First-principles data

At the DFT-r2SCAN level, monoclinic NaTlMg2Cl8 (P2/m) shows an atomic volume of 23.8 Å^3/atom.

At the DFT-HSE06 level, tetragonal Ba2FeO3F (P4/nmm) shows a calculated smallest direct band-gap energy Eg,dir of 3.83 eV.